Computed values

Within ωB97M-V//ωB97X-D3(BJ), gaseous SnCl2(PMe3) (name: dichloro(trimethylphosphine)tin) (remark: not checked against measurements) is found to have an ionization energy without geometry relaxation of 8.39 eV, an adiabatic ionization energy of 7.94 eV, an EA_adiab of 0.78 eV and a vertical detachment energy of the anion of 2.10 eV.

Within r2SCAN-D4//ωB97X-D3(BJ), gaseous Mo(NtBu)2(NMe2)2 (name: bis(tert-butylimido)bis(dimethylamido)molybdenum) (remark: not checked against measurements) is found to have an ionization energy without geometry relaxation of 6.58 eV, an adiabatic ionization energy of 6.57 eV, an EA_adiab of 0.34 eV and a vertical detachment energy of the anion of 1.11 eV.